Simulation summary

compound & space group & system & method & result \\
\hline
Ga2TeS & Ima2 & -0.75% biaxial strain in the (001) plane & DFT-PBE & strain energy per atom 0.413 meV/atom; average in-plane normal stress (+ tensile, − compressive) -0.317 GPa \\
Ta$_{2}$WMo$_{2}$ & C2/m & +1% biaxial strain in the (001) plane & EAM (force field) & strain energy per atom 4.228 meV/atom; average in-plane normal stress (+ tensile, − compressive) 4.071 GPa \\
cubic europium titanate & - & +2.4% biaxial strain in the (110) plane, other dimensions held & SevenNet-0 (machine-learned potential) & strain energy per atom 17.04 meV/atom; average in-plane normal stress (+ tensile, − compressive) 8.844 GPa \\
HfZr2CN2 & Imm2 & +3.6% shear strain between [010] and [100] & SevenNet-0 (machine-learned potential) & strain energy per atom 4.833 meV/atom; τ 3.476 GPa \\